Computed values

According to DFT-LDA, sinoite (disilicon dinitride oxide) (-1% uniaxial strain along [100]) has an effective mass of electrons of 0.65 mₑ.